| compound | system | method | remark | initial-state O 1s core-level shift (CLS) from the mean O binding energy in the defect-free film [eV] | initial-state O 1s core-level binding energy shift relative to the same atom in the defect-free structure [eV] |
|---|---|---|---|---|---|
| amorphous InGaZnO4 of low density (5.53 g/cm³) | O atom (bonded to 1 In, 1 Ga and 1 Zn; 3.62 Å from the defect) at an O vacancy (charge 0; the missing O was bonded to 2 In, 1 Ga and 1 Zn; nearest metals Zn at 1.5 Å, Ga at 1.6 Å, In at 2.3 Å, In at 2.6 Å and Zn at 3.8 Å) | DFT-r2SCAN | not checked against measurements; a learned potential made the glass; with the core hole its sign may differ | -0.27 | -0.02 |